Simulation summary

When a substitutional N impurity at the O site (N_O) (site 6 of 7) in K₃Na₃Nb₈P₅O₃₅ (R32, rhombohedral) (1-in-35 replacement) is calculated with DFT-r2SCAN, the substitution energy is 2.97 eV.
When a substitutional Cr impurity at the Si site (Cr_Si) in zirconium silicide Zr₂Si (I4/mcm, tetragonal) (1-in-8 replacement) is calculated with r2SCAN+rVV10, the substitution energy is 4.04 eV.